Calculated properties

Formula & Symmetry & Theory & Remark & Formation enthalpy [eV/atom] \\
\hline
Mg3SnPb2As3Sb3 & Cm & optB88-vdW & doubtful: it includes the strain energy of another functional's geometry & -0.18 \\